Simulation summary

- Sr$_2$Ca$_2$Zn$_2$BiAs$_3$ in Cm, No. 8: HISS harmonic mean of the directional hole effective masses 0.195 mₑ, SrCaZnAs$_2$–SrCaZnBi$_2$ mixing energy (Cmc21 endmembers as reference) 13.97 meV per atom
- LuRhH$_6$ in R$\bar{3}$m, No. 166: revTPSS (remark: doubtful: the result may have an error that comes from the set-up or the analysis) harmonic mean of the directional hole effective masses 0.212 mₑ
- Ba2MgS3 in P-3m1: PBEsol harmonic mean of the directional hole effective masses 0.508 mₑ, G$_H$ 22.59 GPa, isotropic Young's modulus in the Voigt–Reuss–Hill (VRH) scheme 59.31 GPa, elastic tensor component C$_{11}$ 72.36 GPa, elastic tensor component C$_{12}$ 42.72 GPa
- Ba$_3$CaSe$_4$ in Pm$\bar{3}$m, No. 221: r2SCAN harmonic mean of the directional hole effective masses 0.499 mₑ, BaSe–CaSe mixing energy (Fm$\bar{3}$m endmembers as reference) 74.11 meV per atom
- Ga$_4$SiGeTe$_2$ in I$\bar{4}$, No. 82: PBEsol harmonic mean of the directional hole effective masses 0.093 mₑ, G$_H$ 31.30 GPa, isotropic Young's modulus in the Voigt–Reuss–Hill (VRH) scheme 78.64 GPa, largest normal-mode wavenumber at the simulation cell's Brillouin-zone center 382.5 cm⁻¹, Ga$_2$SiTe–Ga$_2$GeTe mixing energy (I$\bar{4}$2d endmembers as reference) 0.487 meV per atom, Poisson's ratio (Voigt–Reuss–Hill average) 0.256
- LiBeP in R$\bar{3}$m, No. 166: PBEsol+D3(BJ) harmonic mean of the directional hole effective masses 0.325 mₑ, G$_H$ 57.85 GPa, isotropic Young's modulus in the Voigt–Reuss–Hill (VRH) scheme 138.5 GPa, elastic tensor component C$_{11}$ 176.4 GPa, elastic tensor component C$_{12}$ 38.55 GPa
- ZnCd$_3$SSe$_2$Te in P1, No. 1: PBEsol harmonic mean of the directional hole effective masses 0.183 mₑ, G$_H$ 17.90 GPa, isotropic Young's modulus in the Voigt–Reuss–Hill (VRH) scheme 48.32 GPa, largest normal-mode wavenumber at the simulation cell's Brillouin-zone center 279.1 cm⁻¹, Zn$_4$SSe$_2$Te–Cd$_4$SSe$_2$Te mixing energy (I$\bar{4}$ endmembers as reference) 3.570 meV per atom, Poisson's ratio (Voigt–Reuss–Hill average) 0.350
- Mg$_6$CdO$_7$ in Immm, No. 71: PBEsol harmonic mean of the directional hole effective masses 1.867 mₑ, G$_H$ 104.3 GPa, isotropic Young's modulus in the Voigt–Reuss–Hill (VRH) scheme 256.2 GPa, Poisson's ratio (Voigt–Reuss–Hill average) 0.228, isotropic aggregate V$_P$ 8.193 km s⁻¹